Computed values

Within r²SCAN+D3(BJ), a Ta₂Ru(110) slab (#123) (9.0 Å slab) is found to have a DOS within ~0.2 eV of E_F of 0.870 states/eV per atom.

A (100)-oriented slab of LaPdSb₂ (thickness of about 9 Å, with substitution of the outermost Sb by As) was studied in optPBE-vdW, where its DOS within ~0.2 eV of E_F equals 0.582 states/eV per atom.

a PtPdTeSe₃(010) slab (#7) (18.0 Å slab) was studied in PBEsol, where its DOS within ~0.2 eV of E_F equals 0.392 states/eV per atom.

Within rev-vdW-DF2, a Zr₂AuGe₂(100) slab (#127) (13.6 Å slab) is found to have a DOS within ~0.2 eV of E_F of 0.596 states/eV per atom.

Within HSEsol+SOC, a HfTiNbN₃(112̄0) slab (#156) (6.2 Å slab) is found to have a DOS within ~0.2 eV of E_F of 0.270 states/eV per atom.

Within r2SCAN, a (110)-oriented slab of MgScRhPd (thickness of about 11 Å, with substitution of the outermost Mg by Ag) is found to have a DOS within ~0.2 eV of E_F of 0.385 states/eV per atom.

Within r²SCAN+SOC, a PdSnSe₂(112̄0) slab (#166) (3.9 Å slab) is found to have a DOS within ~0.2 eV of E_F of 0.442 states/eV per atom.

Within SG4, a TiIr₃(101̄1) slab (#194) (9.6 Å slab) is found to have a DOS within ~0.2 eV of E_F of 0.818 states/eV per atom.